Computed values

formula & symmetry & theory & V/N [Å^3/atom] \\
\hline
GaInCu$_2$O$_4$ & P$\bar{3}$m1 & BLYP & 13.5 \\